DFT results

Formula  Space group  Case  Method  Remark  Result
CsTiI3  P6_3/mmc  under biaxial strain of -1% in the (10-10) plane  MACE-MPA-0 (machine-learned potential)  -  energy relative to the unstrained cell 0.693 meV/atom; mean in-plane stress, positive in tension -0.272 GPa
Co5Pd2Ni5  C2/m  under biaxial strain of -1% in the (010) plane  EAM (force field)  -  energy relative to the unstrained cell 1.277 meV/atom; mean in-plane stress, positive in tension -1.792 GPa
Ag3PS4  I-42m  under biaxial strain of -2% in the (001) plane  PBEsol+D3  -  energy relative to the unstrained cell 2.032 meV/atom; mean in-plane stress, positive in tension -0.967 GPa
ZrTe5  Cmcm  under uniaxial strain of +1.5% in the [001] direction  DFT-LDA  -  energy relative to the unstrained cell 1.304 meV/atom; uniaxial stress, positive in tension 0.769 GPa
In4NP2As  Pm  -3% biaxial (100) strain at constant perpendicular cell length  DFT (PBEsol)  -  energy relative to the unstrained cell 24.39 meV/atom; mean in-plane stress, positive in tension -5.873 GPa
Cu7Ag  P-6m2  +1.5% biaxial (10-10) strain at constant perpendicular cell length  GFN1-xTB (tight binding)  -  energy relative to the unstrained cell 3.532 meV/atom; mean in-plane stress, positive in tension 2.400 GPa
β-CsPbBr3  -  +2.4% biaxial (001) strain at constant perpendicular cell length  PET-MAD-S 1.6 (machine-learned potential)  -  energy relative to the unstrained cell 6.141 meV/atom; mean in-plane stress, positive in tension 0.916 GPa
ordered Sn1.25Si0.75Pb  P3m1  +3% biaxial (11-20) strain at constant perpendicular cell length  r2SCAN meta-GGA  doubtful  energy relative to the unstrained cell 17.87 meV/atom
coesite (SiO2)  -  under biaxial strain of +1% in the (100) plane  SevenNet-0 (machine-learned potential)  -  energy relative to the unstrained cell 1.476 meV/atom; mean in-plane stress, positive in tension 1.966 GPa
zinc-blende SiGe  F-43m  -1% uniaxial strain along [001]  Tersoff (force field)  -  energy relative to the unstrained cell 0.722 meV/atom; uniaxial stress, positive in tension -1.081 GPa
MgZrF6  P4/mmm  under biaxial strain of +1.6% in the (001) plane  SevenNet-0 (machine-learned potential)  -  energy relative to the unstrained cell 6.118 meV/atom; mean in-plane stress, positive in tension 3.446 GPa
CuAl8  I4/mmm  +2% biaxial (001) strain at constant perpendicular cell length  HSE06 hybrid DFT  doubtful  energy relative to the unstrained cell 8.712 meV/atom